Simulation summary

When a neutral yttrium antisite on the gallium site (site 1 of 3) in MgY4Ga3 [No. 123] (32 atoms/cell) is calculated with r2SCAN meta-GGA, the mean radial shift ⟨Δr⟩ of the defect's first neighbours (negative if inward) is 0.156 Å and the largest atomic shift in the host crystal is 0.260 Å.
We ran WC on Pb3SSeTe (010) [No. 11] (8.7 Å thick film) and found that its theoretical minimum direct energy gap is 1.262 eV.
We ran r2SCAN meta-GGA on a niobium atom occupying a tantalum lattice site in TaSi3C4 [No. 38] (1 out of 4) and found that its energy of substitution is 0.13 eV.
When V8Ni [No. 139] is calculated with MEAM (force field), the polycrystalline shear modulus in the Voigt-Reuss-Hill approximation is 63.82 GPa, the isotropic Young's modulus in the Voigt–Reuss–Hill (VRH) scheme is 170.2 GPa, the elastic stiffness constant C11 is 241.1 GPa, the elastic stiffness constant C12 is 145.9 GPa, the elastic stiffness constant C13 is 125.9 GPa and the elastic stiffness constant C33 is 253.5 GPa.
We ran r2SCAN meta-GGA on Ba4P2O (110) [No. 64] (9.7 Å thick film) and found that its VBM depth below vacuum is 2.52 eV.
When Pb substituting for Si (site 1 of 4) in Si2CGe [Pmc21] (1 in 16) is calculated with optPBE-vdW (remark: doubtful: it includes the strain energy of another functional's geometry), the energy of substitution is 2.05 eV.
We ran PET-OMat-S (machine-learned potential) on Ni7Ge2Si [No. 139] (remark: without LO-TO splitting) and found that its maximum zone-center phonon frequency (no LO-TO splitting) is 322 cm^-1.
We ran r2SCAN+rVV10 on a neutral Al-on-Cu antisite in CrCuAl [P4/nmm] (24-atom cell) and found that its density of states within about 0.4 eV of the Fermi energy is 0.443 states/eV per atom.
When the neutral aluminum vacancy in La3TiAl2O9 [No. 65] (30 atoms/cell) is calculated with r2SCAN meta-GGA, the density of states within about 0.4 eV of the Fermi energy is 0.074 states/eV per atom, the spin polarization around the Fermi energy is -28.21 %, the total spin magnetic moment of the cell is 1 μ_B and the max. atomic spin moment m_s is 0.578 μ_B.
We ran HSE06 hybrid DFT on Mg4SnGeO8 [Cm] (remark: doubtful: the cell and its end members may not have kept one structure) and found that its mixing energy relative to Mg2GeO4 and Mg2SnO4 in the Cmc21 structure is 9.667 meV/atom.
When LiLuS2 [No. 166] is calculated with HISS, the bulk modulus B_0 is 55 GPa.
We ran B1WC on Na3Ba3SbBi2 [No. 157] and found that its theoretical widest gap in the density of states around E_F is 1.319 eV and its theoretical E_LUMO − E_HOMO is 1.319 eV.
We ran HSE06 hybrid DFT on a tin atom occupying a silicon lattice site (site 1 of 4) in Ge5Si7 [No. 115] (1 out of 28) and found that its energy of substitution is 0.42 eV.
When the neutral gallium vacancy (5-fold site) in Ca2Ir4Ga3Sn [No. 115] (30-atom cell, μ_i = μ_i(pure element)) is calculated with PET-MAD-S 1.6 (machine-learned potential), the energy of formation is 3.01 eV.
When the (110) surface of AuCu2 [I4/mmm] (10.8 Å film) is calculated with r2SCAN meta-GGA, the surface energy γ is 1.23 J m⁻².
We ran MS-PBEl on a sheet of Na2ZrCl6 [R-3] (1 layer) (remark: doubtful) and found that its harmonic average of the effective mass of holes over crystal directions is 6.738 mₑ.
In the lab, CuBiS2 (Pnma) shows a band gap of 1.65 eV (approximate value). We ran HSE06 hybrid DFT on CuBiS2 [No. 166] and found that its theoretical E_gap is 1.57 eV.
We ran HSE12s on RhPdZnAl [No. 99] and found that its theoretical E_gap is 0.00 eV.
We ran DFT (PBEsol) on LaScLu2S6 [No. 31] (remark: doubtful) and found that its electron band mass is 1.79 mₑ.
We ran DFT (PBEsol) on Li2BaCd2SiGe [No. 12] and found that its E_f is -0.39 eV per atom.
We ran r2SCAN meta-GGA on the neutral cadmium vacancy (site 1 of 3) in Cd5HgTe6 [No. 146] (24 atoms/cell) (remark: doubtful: the moment doesn't fit the electron count, so bands are partly filled on this k-mesh) and found that its total spin magnetic moment of the cell is 1.18 μ_B and its max. atomic spin moment m_s is 0.157 μ_B.
We ran HSE06 hybrid DFT on FrPbBi (010) [No. 44] (7.2 Å thick film) and found that its VBM depth below vacuum is 3.51 eV.
We ran r2SCAN meta-GGA on a neutral Ga-on-Ir antisite (5-fold site) in Y2Ir3GaSi4 [P-4m2] (30-atom cell, from the pure elements) and found that its energy of formation is 1.65 eV.
We ran HSE06 hybrid DFT on the neutral nitrogen vacancy in HfMoN [No. 156] (27 atoms/cell) and found that its density of states within about 0.4 eV of the Fermi energy is 0.270 states/eV per atom.